DFT results

r2SCAN meta-GGA gives ZrGeTe4 (Cmc21) (element: Te) a mean screening shift of the Te 3d5/2 core level of 0.70 eV.